crystal, symmetry, theory, result
Ba2CaAg2, P4/mbm, DFT (r2SCAN), Ba-site Vzz -3.85 ×10²¹ V/m²; Ba quadrupolar asymmetry parameter ηQ 0.45; absolute value of the nuclear quadrupole coupling constant of barium 22.0 MHz; max. NQR freq. (Ba) 11.3 MHz; Ca-site Vzz 0.44 ×10²¹ V/m²; Ca quadrupolar asymmetry parameter ηQ 0.00
RbCa2ReN4, Pmn21, DFT (r2SCAN), valence-band separation Ev1 − Ev2 0.00 eV
Rb2F13, "P-1, triclinic", DFT (r2SCAN), hole effective mass along [010] 2.8 mₑ
Sr3TeS2, P-3m1, r²SCAN+rVV10 shifted to the HSE06 gap, calculated blueshift of the absorption onset from the bandgap 0.66 eV; threshold energy for direct absorption of 10 per micrometer 3.66 eV; direct-transition absorption coefficient α(589 nm) 0.00 per μm; limiting efficiency of a 0.5-micrometre-thick solar cell based on the direct absorption spectrum 3.5 %